Calculated properties

m-HfO2, Pb_Hf, spin-polarized, total moment 0 μB at charge state 0 and 1 μB at charge state -1 by HSE (remark: one charge is never the lowest (negative U); from an extrapolated curve; such barriers missed their lab check, and real ones can be far lower) → classical capture barrier from the configuration-coordinate curves (electron capture at charge 0) 0.32 eV